Within ωB97M-V/SMD//B3LYP-D4, the third transition state in the aqueous cleavage of the Si-Si bond of Si(OH)-Si at a corner of a ten-atom cage cut from silicon and capped with H, as on a (111) face (a cluster model of silicon) by HF2⁻ with NH4⁺ (3 further explicit waters, etchant at 1 mol/L, its parts already together, associative path; at this point: 2 H transfers) is found to have an intrinsic atomic orbital charge on the central Si of 1.13 e and an intrinsic atomic orbital charge on the leaving Si of -0.15 e.